Computed values

*SiH₂Br₂ → *SiH₂Br + *Br over Mo(110)
functional: r2SCAN+rVV10//rev-vdW-DF2
remark: not checked against measurements
surface reaction energy ΔE, each adsorbate in its own cell: -1.19 eV

*HCN → *CN + *H on t-MoSi₂(112) (tetragonal phase, Si-terminated)
functional: rev-vdW-DF2
remark: not checked against measurements; the surface itself rearranges
surface reaction energy ΔE, each adsorbate in its own cell: 0.24 eV